compound & symmetry & theory & volume [Å³/atom] \\
\hline
orthorhombic Zn₂PN₃ & Cmc2₁ & PBEsol & 10.4 \\